DFT results

According to r2SCAN+D3(BJ)-ATM, neutral interstitial Li (Liᵢ) in wurtzite zinc(II) sulfide (space group #186) (S-rich case, periodic cell with 36 atoms) has an energy of formation of 1.40 eV.
According to GGA-PBE, the (010) surface of ZrTiSi2 (space group Pmn21) (6.8 Å film) has a surface energy σ of 2.37 J/m2.
According to DFT-LDA, the (10-10) face of In₆PN₅ (space group #157) (5.5 Å slab) has a calculated minimum direct energy gap of 0.750 eV.
At the PET-OMat-S (machine-learned potential) level, Sb substituting for Se in Sc2CuS3Se (space group P-6m2) (1 in 4) (remark: doubtful: it includes the strain energy of another functional's geometry) shows a substitutional energy of 2.44 eV.
At the r²SCAN level, Ba2TiNbS6 (space group P-3m1) shows a calculated E_gap of 0.00 eV.
According to r²SCAN, Sr substituting for K (4-fold site) in K3TaO8 (space group I-42m) (1 in 6) has an a of 6.700 Å, a unit-cell parameter c of 7.954 Å, an average nearest-neighbor distance at the 4-coordinate dopant site of 2.524 Å and an atomic volume change ΔΩ/Ω0 of -0.941 %.
At the GGA-PBEsol level, the (11-20) face of CoZnOS (space group #156) (5.2 Å slab) shows an average nearest-neighbor distance ⟨dNN⟩ of 1.973 Å, a geometric slab thickness excluding atomic radii of 4.131 Å and a closest atom–atom distance of 1.851 Å.
According to GGA-PBE, the (11-20) surface of NaBiS2 (space group R-3m) (8.1 Å film) has a CBM depth below vacuum of 2.94 eV.
At the GGA-PBE level, the (001) surface of PbGe5 (space group C2/m) (9.8 Å film) shows a work function of 4.55 eV.
According to mBJ, Se substituting for Sb in Al3SbAs2 (space group Imm2) (1 in 5) has a calculated largest energy gap near the Fermi level of 1.818 eV and a calculated E_LUMO − E_HOMO of 0.000 eV.
At the PBE+D3(BJ) level, a two-dimensional (2D) nanosheet of ZrSnS₄ (space group #10) (2-layer) shows an ionisation energy of 6.55 eV.
According to DFT-LDA, a two-dimensional (2D) nanosheet of 3R-tungsten disulphide (1-layer) has a CBM depth below vacuum of 4.01 eV.
According to HSE, a (010)-oriented slab of ordered Sc₀.₅In₀.₅N (approximately 8 Å thick, {110} in cubic notation, with gallium replacing the outermost scandium) has a calculated E_gap of 0.00 eV.
At the optB88-vdW level, TeSe (space group #123) shows an E_f of 0.10 eV per atom.
According to GGA-PBE, a (110)-oriented slab of ScRu (roughly 9 Å in thickness, outermost Sc sites occupied by Ti) has a density of states within about 0.2 eV of the Fermi energy of 0.865 states/eV per atom.
At the MACE-MPA-0 (machine-learned potential) level, a neutral Au vacancy (V_Au) in L12 AuCu₃ (Cu-rich case, periodic cell with 32 atoms) shows an energy of formation of 1.33 eV.
At the DFT-LDA level, TiNiSi2 (space group Pmmn) shows a density of states within about 0.2 eV of the Fermi energy of 0.347 states/eV per atom.
According to r²SCAN, the (010) surface of Zr2CSi (space group Pmc21) (5.0 Å film) has a density of states within about 0.2 eV of the Fermi energy of 0.802 states/eV per atom.
According to MACE-MPA-0 (machine-learned potential), a neutral Ir vacancy (V_Ir) (site 2 of 2) in RuIr₃O₈ (space group #65) (24-atom supercell, elemental reference states) has an energy of formation of 2.46 eV.
According to PW91, the (110) face of rutile titania (space group #136) (13.0 Å slab) (remark: doubtful: it includes the strain energy of another functional's geometry) has a surface energy σ of 0.35 J/m2. Experiment gives TiO2 (rutile, P42/mnm) a mean surface energy of 2.2 J/m² (calorimetry).
According to revPBE, the (110) surface of CsCl-type SiRu (space group Pm-3m) (8.2 Å film) has a density of states within about 0.2 eV of the Fermi energy of 0.428 states/eV per atom.
At the PBEsol+D3(BJ) level, the (100) face of In₂S₂Se (space group #5) (9.9 Å slab) shows a CBM depth below vacuum of 5.02 eV.
At the GGA-PBEsol level, the (11-20) face of ordered ZnS₀.₅Se₀.₅ (space group #156) (3.9 Å slab) shows a surface energy σ of 0.35 J/m2.
According to PET-OMAD-S+D3(BJ) (machine-learned potential), a two-dimensional (2D) nanosheet of SnSSe (space group #156) (1-layer) has an energy of cleavage of 0.54 J/m2.